crystal; space group; theory; result
SrPd4As6; No. 15; r2SCAN meta-GGA; resistivity–mean free path product along the worst axis 780 ×10⁻¹⁶ Ω m²
TiTaCAs; No. 164; r2SCAN meta-GGA; resistivity–mean free path product along the worst axis 33.7 ×10⁻¹⁶ Ω m²
dhcp iron monohydride; -; r2SCAN meta-GGA; "resistivity–mean free path product along the worst axis 9.56 ×10⁻¹⁶ Ω m²; transport spin polarization Pt 42 %"
La2Pt3AuZn4; No. 115; r2SCAN meta-GGA; resistivity–mean free path product along the worst axis 26.5 ×10⁻¹⁶ Ω m²